Calculated properties

C<sub>6</sub>H<sub>8</sub>O<sub>4</sub>Se<sub>2</sub> (space group P-1, no. 2) by r2SCAN+rVV10 => magnetization M 0.00 μ_B/atom